Compound & Space group & System & Functional & Remark & Result \\
\hline
Al3Sc & Pm-3m & L12 structure, in uniaxial strain normal to (100), lateral lattice held & r2SCAN & past the first instability in r2SCAN & in-plane normal stress (along [010], at the highest stress, positive in tension) 5.59 GPa; in-plane normal stress (perpendicular to [010] in the plane, at the highest stress, positive in tension) 5.59 GPa; shortest Al-Al distance (among the unstrained crystal's neighbours, at the highest stress) 2.89 Å; longest Al-Al distance (among the unstrained crystal's neighbours, at the highest stress) 3.35 Å; shortest Al-Sc distance (among the unstrained crystal's neighbours, at the highest stress) 2.89 Å; longest Al-Sc distance (among the unstrained crystal's neighbours, at the highest stress) 3.35 Å \\
NbN & Fm-3m & in uniaxial strain normal to (110), lateral lattice held & r2SCAN & in r2SCAN the structure is unstable, or nearly so, even before it's strained & in-plane normal stress (along [001], at the highest stress, positive in tension) 47.2 GPa; in-plane normal stress (perpendicular to [001] in the plane, at the highest stress, positive in tension) 29.0 GPa; shortest Nb-N distance (among the unstrained crystal's neighbours, at the highest stress) 2.21 Å; longest Nb-N distance (among the unstrained crystal's neighbours, at the highest stress) 2.67 Å \\